Simulation summary

At the PET-MAD-S 1.6+D3(BJ) (machine-learned potential) level, CF$_{2}$Sc$_{2}$ in R-3m (+2.25% biaxial (0001) strain at constant perpendicular cell length) (remark: without LO-TO splitting) shows a highest Γ-point phonon frequency of 652 cm⁻¹.
According to GGA-PBEsol, CaAl₂SiSn in No. 156 (remark: without LO-TO splitting) has a highest Γ-point phonon frequency of 333 cm⁻¹.
According to r²SCAN, L12 FePt$_{3}$ ((001)-plane biaxial strain: +0.8%) (remark: not the ground state; without LO-TO splitting) has a highest Γ-point phonon frequency of 187 cm⁻¹.
According to HSE, Co$_{2}$PdPt$_{5}$ in I4/mmm (+2.4% strain applied along the [001] axis) (remark: without LO-TO splitting) has a highest Γ-point phonon frequency of 225 cm⁻¹.